First-principles data

With r2SCAN+rVV10, we obtain for a surface Ru atom (bonded to 9 Ru, and to Mo of the adsorbate; 0.1 Å below the adsorbate-free surface's top heavy atom) beside intact adsorbed MoO2Cl2 on clean Ru(0001) (surface coverage 0.99 nm⁻²) (remark: partly dissociated, with a bond stretched by over 18%; at best metastable, as a reacted form is lower) a minimum Ru–Ru bond length of 2.50 Å, a longest Ru–Ru bond length of 2.75 Å and a surface–adsorbate Ru–Mo bond length of 2.44 Å.